{"compound": "La2GeI2 (0001)/WSe2 (0001) interface", "method": "r2SCAN+rVV10 with HSE06 band edges", "valence band lineup (film measured from the substrate) [eV]": 0.0543, "conduction band lineup (film measured from the substrate) [eV]": -0.726}
{"compound": "Mo0.25W0.75Te2 on HfSeS", "method": "HSE06 with r2SCAN's spin-orbit shift", "remark": "unreliable, as it has next to no gap", "theoretical band gap Eg of the bottom layer [eV]": 1.41, "theoretical band gap Eg of the top layer [eV]": 1.22}
{"compound": "LiGa (100) grown on PtGeSe (010)", "method": "r2SCAN+rVV10", "remark": "this method failed a lab check: work of separation", "work of separation (WoS) [J/m²]": 1.47}
{"compound": "SrHg (111) grown on Sb2Te (0001)", "method": "r2SCAN+rVV10", "work of separation (WoS) [J/m²]": 1.71, "minimum atom–atom distance between film and substrate [Å]": 2.92, "ΔΦ (film relative to the substrate) [eV]": -1.83}
{"compound": "RbSO2F", "space_group": "P21/m", "method": "an optimally tuned hybrid (PBE-based, with a spin-orbit correction)", "theoretical Eg,dir − Eg,fund (OT hybrid functional) [eV]": 0.00}
{"compound": "wurtzite ZnSe", "method": "r2SCAN", "net spin moment [Bohr magnetons per atom]": 0.0}
{"compound": "LaxBi1−xScO3 (x = 0.5)–BaTiO3 heterointerface, (001) orientation, at the in-plane lattice constant of CaSnO3", "method": "a dielectric-dependent hybrid with spin–orbit coupling", "remark": "this method failed a lab check: barrier for electrons", "conduction band lineup (second layer measured from the first layer) [eV]": -1.40}
{"compound": "Al (111) grown on TaN (10-10) [P-6m2]", "method": "r2SCAN+rVV10", "work of separation (WoS) [J/m²]": 1.89, "minimum atom–atom distance between film and substrate [Å]": 1.93, "ΔΦ (film relative to the substrate) [eV]": -1.31}
{"compound": "monolayer PtTe2 in contact with Au (110)", "method": "r2SCAN+rVV10 with HSE06 band edges", "remark": "this method failed a lab check: a barrier's change between two contacts, against spectra", "Ec − EF at the interface [eV]": 0.733, "EF − Ev at the interface [eV]": -0.0815}
{"compound": "GaP–GaAs1−xPx (x = 0.8125) heterointerface, (001) orientation, at the in-plane lattice constant of AlP", "method": "HSE06 with spin–orbit coupling", "conduction band lineup (second layer measured from the first layer) [eV]": 0.0675, "valence band lineup (first layer measured from the second layer) [eV]": -0.117, "theoretical band gap Eg of the first layer [eV]": 2.15, "theoretical band gap Eg of the second layer [eV]": 2.10}
{"compound": "YFe2Si2", "space_group": "I4/mmm", "method": "r2SCAN", "E_f [eV per atom]": -0.6}
{"compound": "Fm-3m SrF2(111) on F-43m InP(111)A, fit 3", "method": "r2SCAN+rVV10", "work of separation (WoS) [J/m²]": 0.756, "minimum atom–atom distance between film and substrate [Å]": 2.30, "interface dipole potential [eV]": -0.817}
{"compound": "Fm-3m Pb(110) on Pnna BiTaO4(010)", "method": "r2SCAN+rVV10 with HSE06 band edges", "remark": "this method failed a lab check: a barrier's change between two metals on one substrate", "Ec − EF at the interface [eV]": 1.11, "EF − Ev at the interface [eV]": 3.10}
{"compound": "Au (111) contact to BiNbO4 (010)", "method": "r2SCAN+rVV10 with HSE06 band edges", "remark": "this method failed a lab check: a barrier's change between two metals on one substrate", "Ec − EF at the interface [eV]": 2.51, "EF − Ev at the interface [eV]": 1.64}
{"compound": "AlxGa1−xSb (x = 0.125)–InxGa1−xSb (x = 0.125) heterointerface, (001) orientation, at the in-plane lattice constant of InAs", "method": "HSE06 with spin–orbit coupling", "conduction band lineup (second layer measured from the first layer) [eV]": -0.161, "valence band lineup (first layer measured from the second layer) [eV]": -0.105, "theoretical band gap Eg of the first layer [eV]": 0.733}
{"compound": "tetragonal MoO2 (001) grown on rhombohedral InSe (0001)", "method": "r2SCAN+rVV10", "remark": "this method failed a lab check: work of separation", "work of separation (WoS) [J/m²]": 0.688}
{"compound": "KTbS2 (0001)/BaGeF6 (11-20) interface", "method": "r2SCAN+rVV10 with HSE06 band edges", "remark": "4f levels left out", "valence band lineup (film measured from the substrate) [eV]": 7.83, "conduction band lineup (film measured from the substrate) [eV]": 2.41}
{"compound": "PtGe (101) contact to MnTe (0001)", "method": "r2SCAN+rVV10 with HSE06 band edges", "remark": "this method failed a lab check: a barrier's change between two metals on one substrate", "Ec − EF at the interface [eV]": 0.613, "EF − Ev at the interface [eV]": 0.452}
{"compound": "VP (10-10) grown on Ba2OTe (001)", "method": "r2SCAN+rVV10", "minimum atom–atom distance between film and substrate [Å]": 2.99, "interface dipole potential [eV]": 1.34}
{"compound": "CuAl (001) grown on CuAlTe2 (001)", "method": "r2SCAN+rVV10", "remark": "this method failed a lab check: work of separation", "work of separation (WoS) [J/m²]": 1.50}
{"compound": "GaMn/amorphous ZrO2 interface", "method": "r2SCAN", "remark": "a learned potential made the glass; this method failed a lab check: effective work function on HfO₂", "metal gate effective work function [eV]": 4.02}
{"compound": "Al (111) grown on hexagonal C (0001)", "method": "r2SCAN+rVV10", "work of separation (WoS) [J/m²]": 0.363, "minimum atom–atom distance between film and substrate [Å]": 3.69, "ΔΦ (film relative to the substrate) [eV]": -0.170}
{"compound": "Cu3Au (110) contact to ScVO4 (101)", "method": "r2SCAN+rVV10 with HSE06 band edges", "remark": "this method failed a lab check: a barrier's change between two metals on one substrate", "Ec − EF at the interface [eV]": 0.317, "EF − Ev at the interface [eV]": 3.82}
{"compound": "ScNbO4 (010)/Bi2Se3 (0001) interface", "method": "r2SCAN+rVV10 with HSE06 band edges", "valence band lineup (film measured from the substrate) [eV]": -2.44, "conduction band lineup (film measured from the substrate) [eV]": 2.47}
{"compound": "ZrOsGe", "space_group": "P-62m", "method": "the RPA on formation and cohesion (on r2SCAN's orbitals)", "remark": "from hcp Zr", "energy of formation from the elements within the RPA [eV per atom]": -0.67}
{"compound": "Fm-3m La(100) on I4/mmm In(001)", "method": "r2SCAN+rVV10", "work of separation (WoS) [J/m²]": 1.84, "minimum atom–atom distance between film and substrate [Å]": 3.26, "ΔΦ (film relative to the substrate) [eV]": -1.14}
{"compound": "Fm-3m Pt(110) on C2/c BiO2(100)", "method": "r2SCAN+rVV10", "minimum atom–atom distance between film and substrate [Å]": 1.93, "interface dipole potential [eV]": 0.573}
{"compound": "ErNiSb (110)/GaAs (110) interface", "method": "r2SCAN+rVV10 with HSE06 band edges", "remark": "4f levels left out", "valence band lineup (film measured from the substrate) [eV]": 0.277, "conduction band lineup (film measured from the substrate) [eV]": -0.632}
{"compound": "Ni3S2 (10-11) grown on BaWO4 (001)", "method": "r2SCAN+rVV10", "remark": "this method failed a lab check: work of separation", "work of separation (WoS) [J/m²]": 0.792}
{"compound": "ZnO (11-20) grown on BaZnO2 (0001)", "method": "r2SCAN+rVV10", "work of separation (WoS) [J/m²]": 1.58, "minimum atom–atom distance between film and substrate [Å]": 1.91, "interface dipole potential [eV]": 0.964}
{"compound": "Lu3Rh2In3", "space_group": "P-62m", "method": "r2SCAN+rVV10", "interfacial adhesion work W_adh with Mg(0001) at the r²SCAN+rVV10 level [J/m²]": 1.97, "wetting ratio with the magnesium (0001) surface calculated using r2SCAN with the rVV10 van der Waals correction": 1.39}
{"compound": "YSi (010) grown on CaCrO4 (100)", "method": "r2SCAN+rVV10", "remark": "this method failed a lab check: work of separation", "work of separation (WoS) [J/m²]": 2.28}